Simulation summary

According to HSE12, NbMn4In (space group F-43m) has a near-Fermi-level density of states (DOS, window half-width ≈ 0.4 eV) of 0.275 states/eV per atom, a spin polarisation near the Fermi level of 7.98 % and a maximum atom-resolved spin moment of 3.806 Bohr magnetons.

At the DFT (PBEsol) level, monoclinic Al11MgN8As4 (space group Cm, monoclinic) (dopants on nearby sites) shows a near-Fermi-level density of states (DOS, window half-width ≈ 0.4 eV) of 0.128 states/eV per atom and a pair interaction energy (negative = attractive) of 0.609 eV.

According to r2SCAN+SOC, neutral silver on the palladium site in orthorhombic AgPd2Sr5 (space group Fmmm, orthorhombic) (supercell size: 32 atoms) has a near-Fermi-level density of states (DOS, window half-width ≈ 0.4 eV) of 0.593 states/eV per atom.

According to HSE12, N substituting for Ge in GeSi7 (space group R-3m) (under +0.8% of biaxial strain in the (0001) plane ({111} on the underlying cubic axes), 1 in 4) has a near-Fermi-level density of states (DOS, window half-width ≈ 0.4 eV) of 0.329 states/eV per atom.